{"compound": "zeta-Cu10Sn3", "space_group": "P63/m", "system": "indium substitutional on tin (In_Sn), 1 in 6", "method": "r²SCAN", "remark": "doubtful", "mean density of states in a window of roughly ±0.4 eV centred on E_F [states/eV per atom]": 0.214}
{"compound": "Hf6BGe2", "space_group": "P31m", "system": "tungsten substitutional on hafnium (W_Hf) (14-fold site), 1 in 18", "method": "MS0", "mean density of states in a window of roughly ±0.4 eV centred on E_F [states/eV per atom]": 0.492}